Computed values

Q: What does r2SCAN+rVV10 give for a neutral In atom on Ge's site in hydrogen-passivated germanium (001) surface with 2×1 periodicity (surface cell area 1.28 nm²) (remark: this method missed its lab check)?
A: The segregation energy from the ninth to the sixth atomic layer, negative if favourable is 0.00 eV and the E_seg from the 9th to the 1st (top) atomic layer with that site's H going to the gas as ½ H2, negative if favorable is -0.14 eV.